Calculated properties

zinc-blende SiGe [F-43m], vanadium in an interstitial position, an ordered alloy, charge +1, spin 2, about Td symmetry, nucleus: Si with 4 Ge at 2.38 to 2.46 Å and 1 V at 2.51 Å, 2.51 Å from the atom with the most spin, mean of 4 alike | r²SCAN on HSE06 geometries (remark: the ground state is unsure; a mean over unlike nuclei or directions; the isotropic part lacks core polarization) | isotropic ²⁹Si hyperfine parameter A_iso: 10.2 MHz | b(²⁹Si) (A∥ = a + 2b): 0.31 MHz
clean Au(111), ordered monolayer of the phosphonic acid C6H7O3P (R-PO(OH)2 → RPO3* + H2, R = phenyl), 3.43 molecules per nm², 1 per cell | optB88-vdW on rev-vdW-DF2 geometries (remark: this kind of calculation missed its lab check; such changes were mostly too negative; noisy by about 0.05 eV; without the herringbone reconstruction) | work-function modification Δϕ due to the coating: -0.21 eV
polar orthorhombic (Pca21) HfO2 with Al on 6.25% of the cation sites and Ta on 6.25% of the cation sites, (001) film at -2% biaxial strain, one quasi-random Hf28Al2Ta2O64 cell, uniform polarization reversal through the tetragonal structure | PBEsol (remark: not checked against measurements) | ΔEsw (switching barrier): 79.3 meV per formula unit | energy of the switched state relative to the initial state, with the dopant sites unchanged: 1.9 meV per formula unit | spontaneous polarization Ps (half the switched charge along c): 57.0 μC/cm²
interstitial F in a-InGaZnO4 at a reduced density of 4.75 g/cm³, at a site where it rests at charge -1 as a fluoride ion, with F bonded to Zn at 1.93 Å, In at 2.25 Å, Fermi level at the conduction band minimum, against ½F2 | DD-PBE0 (remark: a learned potential made the glass; not checked against measurements; one site in one model) | formation energy of the defect in the -1 charge state: -4.45 eV
Rh(acac)(CO)2* → Rh(CO)2* + acac* step on rhodium (211) precovered with 11.2 B per nm², 1.78 nm² cell, acac: acetylacetonate | harmonic transition-state theory on optB88-vdW//rev-vdW-DF2 (remark: the same calculation in rev-vdW-DF2 missed its lab check on clean surfaces' barriers; no saddle, and the path may rise further; may be too fast, as any rise to the separated fragments isn't counted) | log10 of the reactive uptake coefficient per gas-surface collision at T = 300 °C: 0.0
amorphous oxide of In and Ga in the atomic ratio 1:5, Ga atom (bonded to 4 O; 3.65 Å from the defect) at an O vacancy holding one H (charge -1; as H on metal; the missing O was bonded to 1 In and 2 Ga; nearest metals Ga at 1.6 Å, Ga at 2.0 Å, In at 2.2 Å, Ga at 3.3 Å and Ga at 3.3 Å) | LAK on r²SCAN geometries (remark: such values missed their lab check; a learned potential made the glass; metals trap two of the electrons, and in HSE06 such forms are almost never as stable as charge +1) | ⁷¹Ga QCC (C_Q): 7.9 MHz
transition state of the gas-phase ligand metathesis of WH2(O)F2 with BH3 yielding WH3(O)F and BH2F, singlet path, step 2 of 2 | ωB97X-D3(BJ) | magnitude of the imaginary vibrational frequency: 43 cm-1 | d(W–B) of the additional bond between the reactants: 2.47 angstrom | Mayer bond order (MBO) of the additional W–B bond linking the reactants: 0.29 | Σq_Hirshfeld (atoms of reactant 1): 0.06 e
4H-SiC, C(i)-Mg(Si) pair, on the quasi-cubic site of Si, net spin 1 μB at charge -1 and 0 μB at charge -2 | DD-r²SCAN (remark: such values missed their lab check) | Eem^vert (e⁻ capture, initial q = -1): 0.29 eV | vertical photoionisation energy for electron release from charge state -2: 1.34 eV | vertical emission energy for recombination of a valence band hole with the defect in charge state -2: 2.16 eV | vertical absorption energy for exciting a valence band electron to the defect at charge -1: 3.21 eV
Co(CH2CHCH)(CO)3–H bond-breaking step Co(CH2CHCH2)(CO)3* → Co(CH2CHCH)(CO)3* + H* on Si-terminated CoSi2(111) with 6.1 CH2CHCH2 nm⁻² preadsorbed, 1.49 nm² cell | harmonic transition-state theory on r²SCAN+rVV10//rev-vdW-DF2 (remark: the same calculation in rev-vdW-DF2 missed its lab check on clean surfaces' barriers; the surface itself rearranges; may be too fast, as any rise to the separated fragments isn't counted) | log10 of the forward rate constant in s⁻¹ at 200 °C: -11.2 | log10 of the forward rate constant in s⁻¹ at 300 °C: -7.2 | log10 of the forward rate constant in s⁻¹ at 400 °C: -4.4 | log10 γ (reaction probability per gas-phase collision with the surface, no blocking by the layer, 300 °C): -18.8
amorphous In-Ga-Zn oxide (In:Ga:Zn = 2:3:1), O atom (bonded to 2 In and 1 Ga; 2.31 Å from the defect) at an O vacancy holding one H (charge -1; as H on metal; the missing O was bonded to 1 In, 2 Ga and 1 Zn; nearest metals Ga at 1.6 Å, Ga at 1.8 Å, Zn at 2.5 Å, In at 2.8 Å and Ga at 3.3 Å) | r2SCAN (remark: not checked against measurements; a learned potential made the glass; metals trap two of the electrons, and in HSE06 such forms are almost never as stable as charge +1; without the cell's charged background, about 0.2 eV higher per unit of positive charge; with the core hole its sign may differ) | O 1s XPS binding energy shift (initial-state approximation) referenced to the mean of all O sites in the defect-free film: 0.14 eV | ΔEB(O 1s, initial state) with respect to the same site in the defect-free cell: 0.17 eV
HfZrO4 [Pc], Ta(Hf)-Al(Zr) pair, polar orthorhombic phase, Hf and Zr in alternate (001) planes, charge -1, spin 1/2, about C1 symmetry, nucleus: Hf with 7 O at 2.09 to 2.32 Å, 3.42 Å from the atom with the most spin | PBEsol on HSE06 geometries | N↑ − N↓ in the atom's Voronoi cell: 0.018 electrons
atomic I adsorbed on Ni/Si-terminated NiSi(111) precovered with 0.6 iPr-dad per nm², 1.54 nm² cell, iPr-dad: 1,4-diisopropyl-1,4-diazabutadiene | rev-vdW-DF2 (remark: this method missed its lab check on clean surfaces) | ΔE_ads (negative for stable adsorption): -2.90 eV
one Ne atom on free-standing graphene with a four-atom hole (one C and its three neighbours) | HSE06-D3(BJ) on r²SCAN+rVV10 geometries (remark: r2SCAN+rVV10 missed its lab check on the few such cases measured) | physisorption energy E_phys (negative if exothermic): -0.024 eV
the aqueous oxidation of the Si-H bond of SiH(CH3)2-H (a cluster model of hydrogen-rich SiC or SiCO) by peracetic acid, 3 further explicit waters, etchant at 1 mol/L, one-step oxidation | LC-ωPBE-D3(BJ)/SMD//B3LYP-D4 (remark: this method missed its lab check; B3LYP-D4 and ωB97M-V disagree, so the saddle may be misplaced) | Gibbs free energy barrier at 25 °C (largest rise from the reactants or any preceding minimum): 156.3 kJ mol⁻¹ | log10 k (Eyring, per bond, k in s⁻¹, 25 °C, 1 M etchant): -14.6
amorphous Ga-Zn oxide (Ga:Zn = 5:1), O atom (bonded to 2 Ga and 1 Zn; 2.53 Å from the defect) at interstitial H (charge -1; as H on metal; nearest metals Zn at 1.7 Å, Ga at 1.7 Å, Ga at 2.6 Å, Ga at 2.6 Å and Ga at 3.3 Å) | r2SCAN (remark: such values missed their lab check; a learned potential made the glass; usually not the lowest form at this charge) | ¹⁷O quadrupole coupling constant (C_Q): 5.02 MHz | EFG tensor asymmetry: 0.76
H diffusion along the Σ17 (410)[001] symmetric tilt grain boundary in fcc Cu | r2SCAN (remark: this method missed its lab check) | excess energy of H on a substitutional site over the most favorable H configuration there: 0.37 eV | E(H_i) − E(most stable H state there): 0.00 eV
wurtzite AlN [P63mc], Ti on Al's site next to interstitial H, charge -2, spin 1, about Cs symmetry, nucleus: Al with 4 N at 1.80 to 1.91 Å, 3.15 Å from the atom with the most spin, mean of 2 alike | DD-PBE0 on HSE06 geometries | e²qQ/h of ²⁷Al: -6.39 MHz | N↑ − N↓ in the atom's Voronoi cell: 0.009 electrons
gaseous Sc(NH2), name: amidoscandium | binary-encounter-Bethe (BEB) theory on G0W0 levels//ωB97X-D3(BJ) (remark: not checked against measurements) | Maxwellian-averaged ionization rate coefficient at an electron temperature of 2 eV: 2.3e-15 m³/s | Maxwellian-averaged ionization rate coefficient at an electron temperature of 3 eV: 9e-15 m³/s | Maxwellian-averaged ionization rate coefficient at an electron temperature of 5 eV: 3.1e-14 m³/s | Maxwellian-averaged ionization rate coefficient at an electron temperature of 10 eV: 9.5e-14 m³/s
tetragonal (P42/nmc) HfO2 with Ca on 6.25% of the cation sites and Nb on 12.5% of the cation sites, stress-free, one quasi-random Hf26Nb4Ca2O64 cell | r²SCAN+rVV10 (remark: not checked against measurements; the tetragonal cell is distorted, and is tetragonal only on average) | shortest lattice parameter of the pseudocubic cell: 5.055 angstrom | intermediate pseudo-cubic cell parameter: 5.068 angstrom | longest pseudocubic lattice constant: 5.268 angstrom
sapphire (Al2O3), vanadium substituting for Al, charge +1, spin 1/2, about C1 symmetry, nucleus: Al with 6 O at 1.85 to 1.96 Å, 3.28 Å from the atom with the most spin | DD-PBE0 on HSE06 geometries | N↑ − N↓ in the atom's Voronoi cell: 0.003 electrons
perovskite CaTiO3:Na,Nb (1 Na_Ca + 1 Nb_Ti per 8 f.u.), one quasi-random cell, stress-free, space group P1, pseudocubic axes a ≤ b ≤ c, single domain at 0 K and fixed strain | r²SCAN+rVV10 with PBEsol's Born charges and ε∞ (remark: this method missed its lab check; the perovskite cell's tilts and polarity may come from its cation order; seems to include a switch that may be irreversible; the cell is polar, so this may be a frozen ferroelectric's response; its force constants are noisier than usual; r2SCAN+rVV10 overestimates undoped CaTiO3's permittivity) | b-axis polarisation at 1 MV/cm relative to zero field (softer sense): 16.38 μC/cm² | stored energy density U under an electric field of 1 MV/cm in the more polarizable sense along b: 5.51 J/cm³
interstitial hydrogen in amorphous tin zinc oxide (Sn:Zn = 1:1), 155-atom sample no. 5 | HSE06 (relaxed in HSE06) + transition-state theory with r²SCAN prefactors (remark: a learned potential made the glass; the activation energy is too high, to judge by measurements on In-Ga-Zn oxides) | lg(D / cm² s⁻¹) at 100 °C for q = +1: -17.7 | lg(D / cm² s⁻¹) at 200 °C for q = +1: -14.4 | lg(D / cm² s⁻¹) at 300 °C for q = +1: -12.2 | lg(D / cm² s⁻¹) at 400 °C for q = +1: -10.6
Al3Ir [P6_3/mmc], free-standing (0001) slab, 0.39 nm thick,, 3 atomic layers, both faces Al-terminated and cut 1.32 Å above the next Al/Ir layer | r2SCAN (remark: magnetic here, unlike the bulk, perhaps spuriously; another spin state competes) | highest atom-resolved magnetic moment: 0.08 μ_B | minimum local magnetic moment (negative if antiparallel to the largest): 0.00 μ_B | sum of local magnetic moments per 4-atom cell: 0.23 μ_B
diamond cubic Si [Fd-3m], Zn on Si's site next to interstitial Cr, charge 0, spin 2, about Cs symmetry, nucleus: Si with 4 Si at 2.33 to 2.36 Å, 4.88 Å from the atom with the most spin | DD-PBE0 on HSE06 geometries | N↑ − N↓ in the atom's Voronoi cell: 0.027 electrons
MoP [P-6m2], In(Mo), rich limits set by the pure elements or spontaneous vacancies, ignoring other compounds | RPBE on r²SCAN geometries (remark: not checked against measurements) | defect formation energy of dissolved In, Mo-rich chemical potentials, bulk In reference: 4.16 eV | defect formation energy of dissolved In, P-rich chemical potentials, bulk In reference: 2.91 eV
WBr5(ads) → WBr4(ads) + Br(ads) on Si-terminated tetragonal WSi2(112), CH3-precovered at 4.8 nm⁻², 1.24 nm² cell | harmonic transition-state theory on r²SCAN+rVV10//rev-vdW-DF2 (remark: the same calculation in rev-vdW-DF2 missed its lab check on clean surfaces' barriers; the surface itself rearranges; the layer rearranges into a higher form than its reference, and a lower one may exist; any barrier to entering the layer is left out; may be too fast, as any rise to the separated fragments isn't counted) | log10 γ (reaction probability per gas-phase collision with the surface, no blocking by the layer, 300 °C): -0.8
amorphous In-Ga-Zn oxide (In:Ga:Zn = 1:4:1), Ga atom (with a share of the trapped electrons; neighbours O at 1.92 and 2.04 Å; nearest metal Zn at 2.68 Å; 2.22 Å from the defect) at an O vacancy holding one H (charge -1; as H on metal; the missing O was bonded to 1 In, 2 Ga and 1 Zn; nearest metals Zn at 2.1 Å, In at 2.2 Å, Ga at 2.2 Å, Ga at 2.8 Å and Zn at 3.1 Å) | LAK ΔSCF on r²SCAN geometries (remark: not checked against measurements; a learned potential made the glass; it may ionize in a larger cell; metals trap two of the electrons, and in HSE06 such forms are almost never as stable as charge +1; without the cell's charged background, about 0.2 eV higher per unit of positive charge) | gallium 2p core-level binding energy minus its mean value in the film without defects: -0.97 eV
wurtzite GaN, Zn(Ga)-Fe(Ga) pair, charge 0, spin 2, about C1 symmetry, nucleus: Ga with 4 N at 1.94 to 1.99 Å, 3.19 Å from the atom with the most spin | HSE06 | CQ(⁶⁹Ga): 13.9 MHz | asymmetry parameter of the electric-field-gradient (EFG) tensor: 0.22 | N↑ − N↓ in the atom's Voronoi cell: 0.005 electrons | Ns↑ − Ns↓ in the atom's PAW sphere: 0.003 electrons | integrated p spin density inside the atomic PAW sphere: 0.002 electrons | Nd↑ − Nd↓ in the atom's PAW sphere: -0.001 electrons
N out-diffusion at Al-terminated RuAl(100), the most weakly bound atom of an adsorbed layer of 9.8 N atoms/nm² (7 per cell), with the others left on the surface, from its most stable site 2.15 to 4.3 Å deep to that up to 2.15 Å deep | RPBE on rescaled rev-vdW-DF2 geometries (remark: not checked against measurements; the saddle leads to a state with another adatom moved; not the effective barrier, as the route passes a lower minimum that would trap the atom) | transition-state energy relative to the initial state, excluding zero-point energy: 1.57 eV
Nb_4 on α-cristobalite SiO2(101) with 4.9 F/nm², lowest form found, unreacted with the surface | r²SCAN+rVV10 (remark: this method missed its lab check; rests on an intact structure that is metastable against reacting with the surface) | cluster binding energy per atom vs. separated adatoms on the surface (positive = bound): 3.07 eV | detachment energy of one atom to an isolated adatom: 4.16 eV | formation energy per atom with respect to bulk metal: 3.24 eV | binding energy per atom relative to free atoms (positive = bound): 3.52 eV | E_2 + E_2 − EN (adsorbed clusters, N the total number of atoms): 4.28 eV
substrate-free ultrathin HfO2 film (polar orthorhombic Pmn21 parent phase, (100) orientation, 8 cation layers), indexed on a 3.4 × 5.1 × 3.8 Å cell, with 3 H2O taken up on each face per 39 Å² cell | LDA on r²SCAN+rVV10 geometries (remark: not checked against measurements) | energy above the monoclinic bulk (space group P21/c), with H2O referenced to the free molecule at 0 K: -11.2 meV per cation | parent-crystal ΔE vs. bulk monoclinic (P21/c): 101.0 meV per cation
intermediate in the aqueous cleavage of the Ge-O bond of GeH3-OH by acid hydrolysis with H3O⁺, 3 further explicit waters, etchant at 1 mol/L, associative path; at this point: adduct | ωB97M-V/SMD//B3LYP-D4 | Wiberg bond index of the Ge–O bond to the leaving group: 0.35 | q_IAO(central Ge): 0.79 e | IAO charge q(O) of the leaving atom: -0.70 e